DFT results

When an isolated slab with 3 metal-atom layers built from bulk ferroelectric Pca21 Hf$_{0.5}$Zr$_{0.5}$O$_2$ in the (001) orientation (P along c, Hf and Zr ordered on alternate planes, F⁻ adsorption on the positive side and F-for-O substitution on the negative side, 1 of each per 26 Å²) is calculated with PBEsol on r2SCAN+rVV10 geometries (remark: not checked against measurements; the bare film is only metastable), the total-energy change from the pristine slab per charge pair introduced at the surfaces, with HF as reactant and H$_2$O as product (negative = exothermic) is -3.825 eV. We ran LDA on P42/nmc tetragonal Hf$_{0.25}$Zr$_{0.75}$O$_2$, Sr on 6.25% of cation sites, compensating O vacancies on 3.12% of O sites (fully relaxed Zr$_{23}$Hf$_7$Sr$_2$O$_{62}$ supercell, one special quasi-random structure) (remark: not checked against measurements; the tetragonal cell is distorted, and is tetragonal only on average; nearer to cubic than to tetragonal) and found that its shortest lattice parameter of the pseudocubic cell is 5.074 Å, its length of the middle pseudocubic axis is 5.080 Å and its max(a$_{pc}$, b$_{pc}$, c$_{pc}$) is 5.093 Å.